First-principles data

a-HfSiO4, reaction Hf-O + HCl → Hf-Cl + H-O of one molecule with one Hf-O bond, at one 1.99 Å bond picked for a low transition state, with the attacked Hf bonded to 5 O, and the leaving O to 1 Si and 1 Hf at an angle of 109° to the bond, at the transition state | r2SCAN+rVV10 (remark: a learned potential made the glass; the attacked bond doesn't fully break) | Bader charge on the attacked Hf atom: 2.60 e | Bader charge of the leaving oxygen: -1.45 e | atoms-in-molecules (AIM) net charge of the molecule's chlorine: -0.57 e | Bader charge q(H) of the transferred atom: 0.52 e